Calculated properties

Li2TlCeBr6 in R3 / r²SCAN+U / VB1–VB2 splitting in the spin channel of the VBM: 0.61 eV / E_VBM − E_VBM(opposite spin): 0.61 eV
TlRuH2Cl8 in P-1 / r²SCAN+rVV10 / VB1–VB2 splitting in the spin channel of the VBM: 0.34 eV
NpIClF in R3m, No. 160 / r²SCAN+rVV10 / VB1–VB2 splitting in the spin channel of the VBM: 0.00 eV / E_VBM − E_VBM(opposite spin): 0.92 eV
TiSn2V3(PO4)6 in P1, No. 1 / r²SCAN+U / VB1–VB2 splitting in the spin channel of the VBM: 0.01 eV / E_VBM − E_VBM(opposite spin): 1.39 eV
BaCo2Sn2O7 in C2/m, No. 12 / r²SCAN+U / VB1–VB2 splitting in the spin channel of the VBM: 0.06 eV
Cm2SeCl4 in C2/c, No. 15 / r²SCAN+rVV10 / VB1–VB2 splitting in the spin channel of the VBM: 0.01 eV
NaScVF6 in P4_2nm, No. 102 / r²SCAN+U / VB1–VB2 splitting in the spin channel of the VBM: 0.00 eV
Na3UTe4 in P2/c / r²SCAN+rVV10 / VB1–VB2 splitting in the spin channel of the VBM: 0.00 eV
CoCr2Se4 in C2/m, No. 12 / r2SCAN / VB1–VB2 splitting in the spin channel of the VBM: 0.00 eV
AlTaW2O8 in P2/c, No. 13 / r²SCAN+U / VB1–VB2 splitting in the spin channel of the VBM: 0.00 eV
RbTlTcBr6 in C2/c, No. 15 / r²SCAN+rVV10 / VB1–VB2 splitting in the spin channel of the VBM: 0.00 eV
Ba2CaF8 in Cm, No. 8 / r2SCAN / VB1–VB2 splitting in the spin channel of the VBM: 0.10 eV / E_VBM − E_VBM(opposite spin): 0.08 eV
EuRuCdH6 in F-43m, No. 216 / r2SCAN / VB1–VB2 splitting in the spin channel of the VBM: 0.00 eV / E_VBM − E_VBM(opposite spin): 2.54 eV
Cr2SeS2 in Immm, No. 71 / r2SCAN / VB1–VB2 splitting in the spin channel of the VBM: 0.15 eV
FrCuCoS2 in I-4m2, No. 119 / r2SCAN / VB1–VB2 splitting in the spin channel of the VBM: 0.30 eV
Mg2InUS6 in R3, No. 146 / r2SCAN / VB1–VB2 splitting in the spin channel of the VBM: 0.43 eV / E_VBM − E_VBM(opposite spin): 0.40 eV
C12H14CoN4O6 in P-1, No. 2 / r²SCAN+rVV10 / VB1–VB2 splitting in the spin channel of the VBM: 0.10 eV / E_VBM − E_VBM(opposite spin): 0.17 eV
Rb3ThU2O9 in P3m1, No. 156 / r²SCAN+U / VB1–VB2 splitting in the spin channel of the VBM: 0.93 eV / E_VBM − E_VBM(opposite spin): 0.88 eV
SrCoRuO6 in P312, No. 149 / r²SCAN+U / VB1–VB2 splitting in the spin channel of the VBM: 0.11 eV
NiGa(BO3)2 in P-1 / r²SCAN+U / VB1–VB2 splitting in the spin channel of the VBM: 0.14 eV
Ba2PaVO6 in Fm-3m / r2SCAN / VB1–VB2 splitting in the spin channel of the VBM: 0.00 eV
FrNpF6 in R-3, No. 148 / r2SCAN / VB1–VB2 splitting in the spin channel of the VBM: 0.45 eV / E_VBM − E_VBM(opposite spin): 2.57 eV
SrCrCmZrO6 in R3m, No. 160 / r²SCAN+U / VB1–VB2 splitting in the spin channel of the VBM: 0.10 eV
Rb2CuCl2F2 in Immm, No. 71 / r2SCAN / VB1–VB2 splitting in the spin channel of the VBM: 0.40 eV
CsKTcF6 in P-31c / r2SCAN / VB1–VB2 splitting in the spin channel of the VBM: 0.00 eV / E_VBM − E_VBM(opposite spin): 2.74 eV
CaCrO3 in P-1, No. 2 / r²SCAN+U / VB1–VB2 splitting in the spin channel of the VBM: 0.01 eV
K2InPuCl6 in P2_1/c, No. 14 / r²SCAN+rVV10 / VB1–VB2 splitting in the spin channel of the VBM: 0.00 eV / E_VBM − E_VBM(opposite spin): 0.92 eV
RbPuBr6 in C2/m, No. 12 / r²SCAN+rVV10 / VB1–VB2 splitting in the spin channel of the VBM: 0.19 eV
PdHfF6 in P-31c, No. 163 / r2SCAN / VB1–VB2 splitting in the spin channel of the VBM: 0.00 eV
MnP2S6 in C2/c, No. 15 / r2SCAN / VB1–VB2 splitting in the spin channel of the VBM: 0.09 eV
K2Fe(SO4)2·6H2O in P2_1/c, No. 14 / r²SCAN+U / VB1–VB2 splitting in the spin channel of the VBM: 0.00 eV / E_VBM − E_VBM(opposite spin): 1.35 eV
CsMo2O2(PO4)(P2O7) in P2/c, No. 13 / r²SCAN+U / VB1–VB2 splitting in the spin channel of the VBM: 0.00 eV